Calculated properties

formula, case, functional, remark, result
"dissociative (e,2e) ionization of gas-phase WCl5(OH2) to H2O⁺ and neutral WCl5", -, PBE0-D3(BJ)//ωB97X-D3(BJ), not checked against measurements, 0 K thermochemical limit for the reaction 13.00 eV
amorphous indium gallium zinc oxide (In:Ga:Zn = 2:2:1 in atomic ratio) with interstitial hydrogen, -, r²SCAN, "a learned potential made the glass; not checked against measurements; leaves out levels buried in the valence band; some of its traps are shallow in r2SCAN, and may ionise in a larger cell", "standard deviation over sites of the filled Kohn-Sham defect level (charge -1, as a hydroxyl beside two trapped electrons) 0.24 eV"
gaseous Zr(CF3)(OMe)3, name: trimethoxo(trifluoromethyl)zirconium, ωB97M-V//ωB97X-D3(BJ), -, F 2p weight in the hole orbital created by vertical ionization 35 %; C 2p weight in the hole orbital created by vertical ionization 24 %; C 2s weight in the hole orbital created by vertical ionization 13 %; Zr 4d weight in the hole orbital created by vertical ionization 10 %; O 2p weight in the hole orbital created by vertical ionization 8 %; ionized-orbital character not attributable to occupied free-atom shells (vertical ionization) 5 %
Si(110) with a single hydrogen atom chemisorbed on each first-layer silicon atom, "etch step (*Si)(*SiH)SiF2 + HCl(g) → (*SiH)SiClF2 + *SiH (HCl breaking the Si-Si back bond; once the site has reacted with 1 HF), A_cell = 1.25 nm²", r2SCAN+rVV10, -, Si-Cl distance at the transition state (a bond that the reaction forms) 2.52 Å; Si-H distance at the transition state (a bond that the reaction forms) 2.05 Å; chlorine–hydrogen separation in the transition state for the bond that breaks 1.44 Å; TS bond distance of the Si–Si bond cleaved in the reaction 2.90 Å; TS imaginary frequency (lower bound) 457 1/cm